{"compound": "surface step CH2C(C)C(CH3)CO* + O* → CHC(C)C(CH3)CO* + OH* on the (10-15) face of ruthenium", "method": "harmonic transition-state theory on r²SCAN+rVV10//rev-vdW-DF2", "remark": "the same calculation in rev-vdW-DF2 missed its lab check on barriers; the barrier may be far too high, as the path may not begin at the reactant's lowest pose", "log10 of the forward rate constant in s⁻¹ (200 °C, per site at unit coverages)": -12.2, "log10 of the forward rate constant in s⁻¹ (300 °C, per site at unit coverages)": -7.7, "log10 of the forward rate constant in s⁻¹ (400 °C, per site at unit coverages)": -4.5, "log10 of the backward rate constant in s⁻¹ (300 °C, per site at unit coverages)": -3.2}
{"compound": "the reaction BC* → B* + C* on Ir(211)", "method": "harmonic transition-state theory on RPBE//rev-vdW-DF2", "log10 of the forward rate constant in s⁻¹ (200 °C)": 5.5, "log10 of the forward rate constant in s⁻¹ (300 °C)": 6.8, "log10 of the forward rate constant in s⁻¹ (400 °C)": 7.7, "log10 of the backward rate constant in s⁻¹ (300 °C, per site at unit coverages)": 4.0}
{"compound": "surface step CH3CH2OH* + F* → CH3CH2O* + HF* on the (110) face of molybdenum", "method": "harmonic transition-state theory on rev-vdW-DF2", "remark": "this method missed its lab check on barriers; a lower minimum lies just before the saddle", "log10 of the forward rate constant in s⁻¹ (200 °C, per site at unit coverages)": 9.3, "log10 of the forward rate constant in s⁻¹ (300 °C, per site at unit coverages)": 10.0, "log10 of the forward rate constant in s⁻¹ (400 °C, per site at unit coverages)": 10.5}
{"compound": "I-elimination step cyclo[CH(SiI)CHCHCHCH]* → cyclo[CH(Si)CHCHCHCH]* + I* on a NiSi(111) slab with Ni/Si termination", "method": "harmonic transition-state theory on rev-vdW-DF2", "remark": "this method missed its lab check on barriers; the surface itself rearranges", "log10 of the forward rate constant in s⁻¹ (200 °C)": 10.4, "log10 of the forward rate constant in s⁻¹ (300 °C)": 10.8, "log10 of the forward rate constant in s⁻¹ (400 °C)": 11.1, "log10 of the backward rate constant in s⁻¹ (300 °C, per site at unit coverages)": 4.8}
{"compound": "N2(a) → 2 N(a) over Rh(111) predosed with Cl to 7.0 atoms/nm²", "system": "1.01 nm² cell", "method": "harmonic transition-state theory on optB88-vdW//rev-vdW-DF2", "remark": "the same calculation in rev-vdW-DF2 missed its lab check on clean surfaces' barriers; the layer rearranges into a higher form than its reference, and a lower one may exist", "log10 of the forward rate constant in s⁻¹ (200 °C)": -26.0, "log10 of the forward rate constant in s⁻¹ (300 °C)": -19.9, "log10 of the forward rate constant in s⁻¹ (400 °C)": -15.6, "log10 of the backward rate constant in s⁻¹ (300 °C, per site at unit coverages)": -4.8, "log10 of the reaction probability per collision from the gas (300 °C, if the layer doesn't block it)": -31.8}
{"compound": "the reaction OH* → H* + O* on Si-terminated C54-TiSi2(111)", "method": "harmonic transition-state theory on r²SCAN+rVV10//rev-vdW-DF2", "remark": "the same calculation in rev-vdW-DF2 missed its lab check on barriers", "log10 of the forward rate constant in s⁻¹ (200 °C)": 6.6, "log10 of the forward rate constant in s⁻¹ (300 °C)": 7.7, "log10 of the forward rate constant in s⁻¹ (400 °C)": 8.5, "log10 of the backward rate constant in s⁻¹ (300 °C, per site at unit coverages)": 2.6}